First-principles data

## O10 Sb2 Se3 (31-1) [C2/c]
DFT (r2SCAN) results
surface formation energy: 0.23 J m⁻²

## Ag2 O5 Sr2 (110) [Pna21]
r2SCAN+U+rVV10 results
surface formation energy: 0.88 J m⁻²

## chalcopyrite MgSiP2 (103)
DFT (r2SCAN) results
surface formation energy: 1.03 J m⁻²

## C2Te2F6 [P21/c], (111) surface
r2SCAN+D4 results
surface formation energy: 0.08 J m⁻²

## B1 Ga1 O4 Pb1 (101) [Pnma]
DFT (r2SCAN) results
surface formation energy: 0.71 J m⁻²

## Ga1 In1 N2 (111) [I-42d]
r2SCAN+rVV10 results
remark: may be polar
surface formation energy: 2.38 J m⁻²

## Nb1 Ni9 Sc2 (10-10) [P63/mmc], spin-unpolarized
DFT (r2SCAN) results
surface formation energy: 2.28 J m⁻²

## Al1 Dy4 Ni1 (100) [F-43m], spin-unpolarized
DFT (r2SCAN) results
surface formation energy: 1.27 J m⁻²

## KSbS2 [C2/c], (11-2) surface
r2SCAN+rVV10 results
surface formation energy: 0.33 J m⁻²

## As1 Cl5 Rb2 (112) [I4mm]
r2SCAN+rVV10 results
surface formation energy: 0.19 J m⁻²

## marcasite FeS2 (110), spin-unpolarized
DFT (r2SCAN) results
remark: may be polar
surface formation energy: 1.46 J m⁻²

## Al2 Fe3 Ge1 (11-22) [P63/mmc]
DFT (r2SCAN) results
surface formation energy: 1.67 J m⁻²

## As2 Fe4 Hf1 (211) [P42/mnm]
DFT (r2SCAN) results
surface formation energy: 1.15 J m⁻²

## Ba1 Li1 N1 (101) [P42/mmc]
DFT (r2SCAN) results
remark: perhaps lowered by a distortion
surface formation energy: 0.52 J m⁻²

## N1 Pa1 (100) [Fm-3m]
DFT-PBEsol results
surface formation energy: 1.99 J m⁻²

## Ta2SbO6F [Imma], (121) surface
DFT (r2SCAN) results
surface formation energy: 0.29 J m⁻²

## Co25Al4 [I-43m], (110) surface
DFT (r2SCAN) results
surface formation energy: 2.23 J m⁻²

## Li3 Sb4 V2 (10-11) [P63/mmc]
DFT (r2SCAN) results
surface formation energy: 0.80 J m⁻²

## Mg1 P4 Si2 Zn1 (102) [I-4]
DFT (r2SCAN) results
surface formation energy: 0.94 J m⁻²

## orthorhombic MgGeN2 (210)
DFT (r2SCAN) results
surface formation energy: 2.01 J m⁻²

## Al2 B6 Fe21 (111) [Fm-3m]
DFT (r2SCAN) results
surface formation energy: 2.37 J m⁻²

## C14 WFe2 (11-21)
DFT (r2SCAN) results
surface formation energy: 2.98 J m⁻²

## B1 Co6 Si2 (11-21) [P-62m]
DFT (r2SCAN) results
surface formation energy: 2.25 J m⁻²

## Sc3MgCo8 [R3m], (10-11) surface
DFT (r2SCAN) results
surface formation energy: 2.06 J m⁻²

## Hg1 Se4 Si1 Tl2 (100) [I-42m]
DFT (r2SCAN) results
surface formation energy: 0.17 J m⁻²

## Cu2B2Te3S [C2], (11-1) surface
DFT (r2SCAN) results
surface formation energy: 0.26 J m⁻²

## Cu1 Nb1 O3 (11-1) [C2/m]
DFT (r2SCAN) results
surface formation energy: 0.72 J m⁻²

## S1 Sb2 Sc3 (10-13) [P-3m1]
DFT (r2SCAN) results
surface formation energy: 0.67 J m⁻²

## Mn2 O24 P6 Sn1 Ti3 (10-14) [R3]
DFT (r2SCAN) results
surface formation energy: 0.98 J m⁻²

## cubic Sr2Si (331) [Fm-3m]
DFT (r2SCAN) results
surface formation energy: 0.58 J m⁻²

## Co3Ga2Sb2 [Immm], (100) surface
DFT (r2SCAN) results
remark: perhaps lowered by a distortion
surface formation energy: 0.35 J m⁻²

## Bi2 Li3 Y1 (01-11) [P-3m1]
r2SCAN+rVV10 results
surface formation energy: 0.62 J m⁻²